Computed values

MgAl2O4 (#63), Ag_Mg center, substitution level 1/10; r2SCAN meta-GGA; substitution energy E_sub: 6.9 eV
In2HgTe2 (#2), Pb_In center (next to 2 Hg and 4 Te), substitution level 1/12; DFT (PBEsol); DOS within ~0.4 eV of EF: 0.354 states/eV per atom
Zn3CuO4 (#221); vdW-DF-C09 (remark: doubtful: the cell and its end members may not have kept one structure); ΔH_mix relative to ZnO (Fm-3m) and CuO (Fm-3m): -9.055 meV per atom
Ti3AuAl2 (#65); DFT (PBEsol) (remark: without LO-TO splitting); highest Γ-point phonon frequency: 328 cm-1
ordered Cd0.8Hg0.2O (#12), (100) facet, 14.4 Å thick; r2SCAN+D3(BJ) (remark: doubtful: the gap is so narrow that the bands may be crossed or inverted); calculated E_gap: 0.0 eV
ZrS (#129), Li_Zr center, 12.5% Li-doped; r2SCAN meta-GGA; a: 3.630 angstrom; cell length c: 5.428 angstrom; average distance from the dopant site to its 6 nearest neighbors: 2.587 angstrom; per-atom volume change ΔV/V0: -0.638 %
Ca2YAl9 (#166), neutral V_Al center (site 1 of 3), 48 atoms per supercell; HSE06 hybrid DFT; DOS within ~0.4 eV of EF: 0.358 states/eV per atom
Cs2OsO2F4 (#12); r2SCAN meta-GGA; cell volume per atom: 19 Å^3/atom
CsPO2H2 (#62); r2SCAN meta-GGA; formation energy: -1.4 eV per atom
Pd2SnP (#62); optB86b-vdW; calculated E_gap: 0.0 eV
Sr2SiO4 (#70), (010) facet, 7.6 Å thick; r2SCAN+D3(BJ)-ATM; EA: 2.4 eV
RbNa2TaSe4 (#121), P_Se center, substitution level 1/16; HSE06 hybrid DFT (remark: doubtful: the cells may differ in a second way, such as a distortion that only some of them made, so their differences needn't come from the stated change); calculated largest Eg near the Fermi energy: 1.393 eV; calculated E_LUMO − E_HOMO: 1.393 eV